DFT results

## a-InGaZnO (In:Ga:Zn = 1:1:4), In atom (bonded to 5 O; 3.03 Å from the defect) at an O vacancy (charge +2; the missing O was bonded to 1 In and 2 Zn; nearest metals Zn at 1.9 Å, Zn at 2.2 Å, Zn at 2.6 Å, In at 3.0 Å and In at 3.4 Å)
LAK on r2SCAN geometries results
remark: such values missed their lab check, which had only other elements; a learned potential made the glass
¹¹⁵In nuclear quadrupole coupling constant (C_Q): 202 MHz

## amorphous-phase In2O3, In atom (bonded to 6 O; 3.63 Å from the defect) at an O vacancy with one H 2.5 Å away (charge -1; as H on metal; the missing O was bonded to 3 In; the metals nearest to the vacant site are In at 1.7 Å, In at 2.0 Å, In at 2.5 Å, In at 3.3 Å and In at 4.0 Å)
LAK on r2SCAN geometries results
remark: such values missed their lab check, which had only other elements; a learned potential made the glass; it may ionize in a larger cell; metals trap two of the electrons, and in HSE06 such forms are almost never as stable as charge +1
¹¹⁵In nuclear quadrupole coupling constant (C_Q): -187 MHz

## a-InZnO (In:Zn = 1:1), In atom (bonded to 5 O; 2.70 Å from the defect) at an O vacancy (charge +2; the missing O was bonded to 2 In and 2 Zn; nearest metals In at 2.2 Å, Zn at 2.3 Å, Zn at 2.5 Å, In at 2.7 Å and Zn at 2.9 Å)
LAK on r2SCAN geometries results
remark: such values missed their lab check, which had only other elements; a learned potential made the glass; includes a lasting rearrangement of the glass
¹¹⁵In nuclear quadrupole coupling constant (C_Q): -154 MHz

## a-InGaZnO (In:Ga:Zn = 3:1:1), In atom (with a share of the trapped electrons; neighbours O at 2.11, 2.16, 2.20 and 2.21 Å; nearest metal In at 2.71 Å; 2.74 Å from the defect) at interstitial H (charge -1; as a hydroxyl; nearest metals Zn at 2.4 Å, Zn at 2.7 Å, In at 2.7 Å, In at 2.9 Å and In at 2.9 Å)
LAK on r2SCAN geometries results
remark: such values missed their lab check, which had only other elements; a learned potential made the glass; metals trap two of the electrons, and in HSE06 such forms are almost never as stable as charge +1; includes a lasting rearrangement of the glass
¹¹⁵In nuclear quadrupole coupling constant (C_Q): 375 MHz
quadrupole asymmetry parameter η: 0.68

## amorphous In-Ga oxide (In:Ga = 2:1), In atom (bonded to 6 O at 2.02 to 2.57 Å), defect-free, quenched sample 5
r2SCAN with semicore states results
remark: such values missed their lab check, which had only other elements; a learned potential made the glass
¹¹⁵In nuclear quadrupole coupling constant (C_Q): -342 MHz

## a-InZnO (In:Zn = 1:2), In atom (bonded to 6 O; 3.80 Å from the defect) at interstitial H (charge -1; as H on metal; nearest metals Zn at 1.6 Å, In at 1.9 Å, Zn at 2.1 Å, Zn at 2.6 Å and Zn at 3.2 Å)
LAK on r2SCAN geometries results
remark: such values missed their lab check, which had only other elements; a learned potential made the glass; usually not the lowest form at this charge
¹¹⁵In nuclear quadrupole coupling constant (C_Q): 159 MHz

## a-InZnO (In:Zn = 5:1), In atom (bonded to 6 O at 2.09 to 2.45 Å), defect-free, melt-quenched sample 6
LAK on r2SCAN geometries results
remark: such values missed their lab check, which had only other elements; a learned potential made the glass
¹¹⁵In nuclear quadrupole coupling constant (C_Q): 241 MHz

## a-InZnO (In:Zn = 2:1), In atom (bonded to 5 O; 3.91 Å from the defect) at interstitial H (charge -1; as H on metal; nearest metals Zn at 1.7 Å, In at 1.9 Å, Zn at 2.8 Å, Zn at 3.0 Å and Zn at 3.4 Å)
HSE06 on r2SCAN geometries results
remark: such values missed their lab check, which had only other elements; a learned potential made the glass; usually not the lowest form at this charge; includes a lasting rearrangement of the glass
¹¹⁵In nuclear quadrupole coupling constant (C_Q): 259 MHz

## a-InGaO (In:Ga = 3:1), In atom (bonded to 6 O; 3.56 Å from the defect) at interstitial H (charge -1; as H on metal; nearest metals In at 1.8 Å, In at 2.3 Å, Ga at 2.4 Å, Ga at 2.6 Å and Ga at 2.9 Å)
DFT (r2SCAN) results
remark: such values missed their lab check, which had only other elements; a learned potential made the glass; it may ionize in a larger cell; usually not the lowest form at this charge
¹¹⁵In nuclear quadrupole coupling constant (C_Q): 157 MHz
quadrupole asymmetry parameter η: 0.66

## a-InGaO (In:Ga = 1:2), In atom (bonded to 6 O; to 5 O without the defect; 2.96 Å from the defect) at interstitial H (charge -1; as a hydroxyl; nearest metals In at 2.5 Å, In at 2.5 Å, Ga at 2.5 Å, Ga at 2.6 Å and In at 2.6 Å)
DFT (r2SCAN) results
remark: such values missed their lab check, which had only other elements; a learned potential made the glass; metals trap two of the electrons, and in HSE06 such forms are almost never as stable as charge +1
¹¹⁵In nuclear quadrupole coupling constant (C_Q): -227 MHz
quadrupole asymmetry parameter η: 0.83

## amorphous In-Ga-Zn oxide (In:Ga:Zn = 3:2:1), In atom (bonded to 6 O; 3.74 Å from the defect) at an O vacancy holding one H (charge -1; as H on metal; the missing O was bonded to 2 In, 1 Ga and 1 Zn; nearest metals Ga at 2.1 Å, In at 2.1 Å, Zn at 2.5 Å, In at 2.5 Å and In at 3.6 Å)
DFT (r2SCAN) results
remark: such values missed their lab check, which had only other elements; a learned potential made the glass; metals trap two of the electrons, and in HSE06 such forms are almost never as stable as charge +1; includes a lasting rearrangement of the glass; the sign means little, as η is near 1
¹¹⁵In nuclear quadrupole coupling constant (C_Q): 143 MHz
quadrupole asymmetry parameter η: 1

## a-InGaZnO (In:Ga:Zn = 5:1:6), In atom (bonded to 5 O; to 6 O without the defect; 2.69 Å from the defect) at an O vacancy holding two H (charge +2; as one H on metal and a hydroxyl; the missing O was bonded to 2 In and 1 Ga; nearest metals Ga at 1.8 Å, In at 2.3 Å, In at 2.4 Å, Zn at 3.4 Å and Zn at 3.7 Å)
HSE06 on r2SCAN geometries results
remark: such values missed their lab check, which had only other elements; a learned potential made the glass
¹¹⁵In nuclear quadrupole coupling constant (C_Q): 130 MHz

## a-InGaZnO (In:Ga:Zn = 2:3:1), In atom (bonded to 6 O; 3.96 Å from the defect) at an O vacancy (charge +2; the missing O was bonded to 2 In and 2 Ga; nearest metals Ga at 2.4 Å, In at 2.5 Å, Ga at 2.6 Å, In at 2.9 Å and In at 3.6 Å)
DFT (r2SCAN) results
remark: such values missed their lab check, which had only other elements; a learned potential made the glass
¹¹⁵In nuclear quadrupole coupling constant (C_Q): 237 MHz
quadrupole asymmetry parameter η: 0.20

## amorphous In-Ga oxide (In:Ga = 1:1), In atom (bonded to 4 O; 3.57 Å from the defect) at an O vacancy with one H 2.5 Å away (charge -1; as H on metal; the missing O was bonded to 3 In; the metals nearest to the vacant site are In at 1.6 Å, In at 1.9 Å, In at 2.2 Å, Ga at 3.2 Å and In at 3.5 Å)
LAK on r2SCAN geometries results
remark: such values missed their lab check, which had only other elements; a learned potential made the glass; metals trap two of the electrons, and in HSE06 such forms are almost never as stable as charge +1; the sign means little, as η is near 1
¹¹⁵In nuclear quadrupole coupling constant (C_Q): 282 MHz

## InGaZnO4 (amorphous, low density, 5.24 g/cm³), In atom (bonded to 5 O; 3.12 Å from the defect) at an O vacancy with one H 2.8 Å away (charge -1; as H on metal; the missing O was bonded to 2 Ga and 2 Zn; the metals nearest to the vacant site are Ga at 1.5 Å, Ga at 1.6 Å, Zn at 2.5 Å, Zn at 2.8 Å and Ga at 3.6 Å)
HSE06 on r2SCAN geometries results
remark: such values missed their lab check, which had only other elements; a learned potential made the glass; metals trap two of the electrons, and in HSE06 such forms are almost never as stable as charge +1
¹¹⁵In nuclear quadrupole coupling constant (C_Q): -219 MHz

## a-InGaZnO (In:Ga:Zn = 10:1:1), In atom (with a share of the trapped electrons; neighbours O at 2.07, 2.14, 2.15 and 2.15 Å; nearest metal In at 2.95 Å; 4.33 Å from the defect) at interstitial H (charge -1; as a hydroxyl; nearest metals In at 2.4 Å, In at 2.5 Å, In at 2.7 Å, In at 2.9 Å and Ga at 3.2 Å)
HSE06 on r2SCAN geometries results
remark: such values missed their lab check, which had only other elements; a learned potential made the glass; it may ionize in a larger cell; metals trap two of the electrons, and in HSE06 such forms are almost never as stable as charge +1; includes a lasting rearrangement of the glass
¹¹⁵In nuclear quadrupole coupling constant (C_Q): 218 MHz
quadrupole asymmetry parameter η: 0.51

## a-InGaZnO (In:Ga:Zn = 2:1:1), In atom (bonded to 5 O; 3.70 Å from the defect) at an O vacancy (charge +2; the missing O was bonded to 1 In and 2 Ga; nearest metals Ga at 1.7 Å, Ga at 2.2 Å, In at 2.3 Å, Zn at 3.1 Å and In at 3.3 Å)
LAK on r2SCAN geometries results
remark: such values missed their lab check, which had only other elements; a learned potential made the glass; includes a lasting rearrangement of the glass
¹¹⁵In nuclear quadrupole coupling constant (C_Q): 122 MHz

## amorphous In-Zn oxide (In:Zn = 1:5), In atom (bonded to 5 O; 3.37 Å from the defect) at an O vacancy holding two H (charge +2; as one H on metal and a hydroxyl; the missing O was bonded to 4 Zn; nearest metals Zn at 1.9 Å, Zn at 2.0 Å, Zn at 2.2 Å, Zn at 2.4 Å and Zn at 2.7 Å)
DFT (r2SCAN) results
remark: such values missed their lab check, which had only other elements; a learned potential made the glass
¹¹⁵In nuclear quadrupole coupling constant (C_Q): -162 MHz
quadrupole asymmetry parameter η: 0.83

## a-InGaZnO (In:Ga:Zn = 1:2:1), In atom (bonded to 6 O; to 7 O without the defect; 2.34 Å from the defect) at an O vacancy holding one H (charge +1; as H on metal; the missing O was bonded to 1 In and 2 Ga; nearest metals Ga at 1.8 Å, In at 2.3 Å, Zn at 2.8 Å, Zn at 2.8 Å and Zn at 3.1 Å)
DFT (r2SCAN) results
remark: such values missed their lab check, which had only other elements; a learned potential made the glass; the sign means little, as η is near 1
¹¹⁵In nuclear quadrupole coupling constant (C_Q): -123 MHz
quadrupole asymmetry parameter η: 0.90

## a-InGaO (In:Ga = 1:5), In atom (bonded to 6 O at 2.01 to 2.52 Å), defect-free, melt-quenched sample 3
r2SCAN with semicore states results
remark: such values missed their lab check, which had only other elements; a learned potential made the glass
¹¹⁵In nuclear quadrupole coupling constant (C_Q): -390 MHz

## a-InZnO (In:Zn = 1:3), In atom (bonded to 6 O; 2.60 Å from the defect) at interstitial H (charge +1; as a hydroxyl; nearest metals Zn at 2.4 Å, Zn at 2.4 Å, Zn at 2.6 Å, In at 2.6 Å and In at 2.9 Å)
DFT (r2SCAN) results
remark: such values missed their lab check, which had only other elements; a learned potential made the glass
¹¹⁵In nuclear quadrupole coupling constant (C_Q): -165 MHz
quadrupole asymmetry parameter η: 0.88

## amorphous In-Ga-Zn oxide (In:Ga:Zn = 4:1:1), In atom (bonded to 6 O; 3.87 Å from the defect) at interstitial H (charge -1; as H on metal; nearest metals In at 1.9 Å, In at 2.0 Å, In at 2.7 Å, In at 2.9 Å and In at 3.5 Å)
HSE06 on r2SCAN geometries results
remark: such values missed their lab check, which had only other elements; a learned potential made the glass; usually not the lowest form at this charge
¹¹⁵In nuclear quadrupole coupling constant (C_Q): -223 MHz